DFT results

r2SCAN run on diffusion of the Si vacancy along the coincidence interface of B20 CoSi(001) with N-terminated TiN(111), matched at 6:15 surface cells, rotated by 0°, TiN strained by 1.5% and -2.4% (remark: this method missed its lab check; an idealized interface; the host has moments that may be an artifact; not relaxed in its magnetic state; r2SCAN probably overstates its magnetism; the interface was relaxed in a higher electronic state) finished: migration activation energy Ea,m parallel to [100] = 1.32 eV, migration activation energy Ea,m parallel to [010] = 1.75 eV, lowest-direction migration energy relative to bulk = 0.25 eV, migration barrier in the easiest direction minus the bulk's, plus the segregation energy = -0.89 eV
r²SCAN with a full core hole run on a-In-Ga-O (cation ratio In:Ga = 2:1), O atom (of a hydroxyl; neighbours Ga at 1.95 Å (which has 5 O), Ga at 2.03 Å (6 O), In at 2.32 Å (5 O); H at 0.994 Å; 0.99 Å from the defect) at interstitial H (charge +1; as a hydroxyl; nearest metals Ga at 2.5 Å, Ga at 2.6 Å, Ga at 2.6 Å, In at 2.8 Å and In at 2.9 Å), smeared by 1 eV, energy axis anchored to the peak position measured for ZnO (remark: not checked against measurements; a learned potential made the glass) finished: absolute height of the 1st of 3 peaks in the oxygen K-edge absorption spectrum = 1.25 Mb, oxygen K-edge photoabsorption cross section at peak 2 of 3 = 1.07 Mb, oxygen K-edge X-ray absorption cross section at peak 3 of 3 = 1.04 Mb